{"formula": "FeVO4", "sg": "Cmcm", "xc": "r2SCAN+U", "remark": "without LO-TO splitting", "top zone-centre optical mode [cm⁻¹]": 927}
{"formula": "Bi3ScSe6", "sg": "P21/m", "xc": "r2SCAN+rVV10", "remark": "without LO-TO splitting", "top zone-centre optical mode [cm⁻¹]": 218}
{"formula": "SrCF", "sg": "C2/m", "xc": "r²SCAN", "remark": "without LO-TO splitting", "top zone-centre optical mode [cm⁻¹]": 1930}
{"formula": "Na2Ti6O13", "sg": "C2/m", "xc": "r²SCAN", "remark": "without LO-TO splitting", "top zone-centre optical mode [cm⁻¹]": 957}